Calculated properties

Calculations on the Ca_Mn + Mn_Ca antisite pair in orthorhombic Ca<sub>3</sub>Mn<sub>2</sub>O<sub>7</sub> (space group Cmc2<sub>1</sub>) (charge: 0) with r²SCAN+U yield a total energy change on exchanging the positions of two nearby atoms of 3.95 eV.
Calculations on Mo and Te on each other's sites in 3R-MoTe2 (space group R3m) (charge: 0) with r²SCAN+rVV10 yield a total energy change on exchanging the positions of two nearby atoms of 6.12 eV.
Calculations on the As<sub>N</sub> defect in orthorhombic Mg<sub>2</sub>AsN<sub>3</sub> (space group Cmc2<sub>1</sub>) (Wyckoff site 8b, x = 0.15, y = 0.19, z = 0.41) with r²SCAN with HSE06 band edges (remark: further charges may be stable) yield a full width at half maximum of the emission band at 300 K for electron capture at charge +1 of 0.47 eV.
Calculations on Cu vacancy diffusion in stannite-type Cu<sub>2</sub>CdSnSe<sub>4</sub> (path: the easiest that leads in all three directions) with r²SCAN on a learned potential's paths yield an activation energy for migration in all three dimensions of 1.15 eV.
With DFT-r2SCAN, we obtain for tetragonal Pd<sub>21</sub>Ge<sub>8</sub> (101) (space group I4<sub>1</sub>/a) (Pd termination above Pd<sub>2</sub>Ge) a workfunction of 4.67 eV.
With DFT-HSE06, we obtain for olivine-type Ca<sub>2</sub>GeO<sub>4</sub> (010) (half a layer of Ca termination above O, from the bulk band edges) an ionization energy of 6.68 eV.
With r²SCAN with HSE06 band edges, we obtain for the Al<sub>Sn</sub> defect in tetragonal Ba<sub>4</sub>Sn<sub>3</sub>O<sub>10</sub> (space group I4/mmm) (2a site at (0, 0, 0)) a no. of unpaired e⁻ (charge +2) of 1, a no. of unpaired e⁻ (charge +1) of 0.00, a no. of unpaired e⁻ (charge 0) of 1 and a no. of unpaired e⁻ (charge -1) of 0.00.
With r²SCAN with HSE06 band edges, we obtain for Cr on Ga's site in Y4Ga2O9 (space group P21/c) (site 4e at 0.45 0.17 0.12) a no. of unpaired e⁻ (charge +3) of 0.00, a no. of unpaired e⁻ (charge +2) of 1, a no. of unpaired e⁻ (charge +1) of 2, a no. of unpaired e⁻ (charge 0) of 3, a no. of unpaired e⁻ (charge -1) of 4 and a no. of unpaired e⁻ (charge -2) of 3.